Simulation summary

Within hybrid DFT (HSE06), a cubic Nb₄InTe₄Se₄(001) slab [F4̄3m, no. 216] (11.0 Å thick film) is found to have a mean density of states in a window of roughly ±0.2 eV centred on EF of 0.362 states/eV per atom.
tetragonal BaPb₃Ca₄Te₈ [I4/mmm, no. 139] was studied in PET-OMat-S (machine-learned potential), where its formation energy equals -1.2 eV/atom.